DFT results

| crystal | space group | case | theory | remark | nearest-neighbor distance of C in bulk, q = -1 [Å] | Löwdin charge of C in the bulk, charge state -1 [e] |
|---|---|---|---|---|---|---|
| gallium monoarsenide | F-43m | C substituting for As at the Ga core of the Lomer edge dislocation, Burgers vector 1/2⟨110⟩, line along ⟨110⟩, glide plane (001), core structure: 5/7 ring, one defect per 16.0 Å of line | r2SCAN meta-GGA | the crystal between the cell's cores is strongly sheared | 2.04 | -0.75 |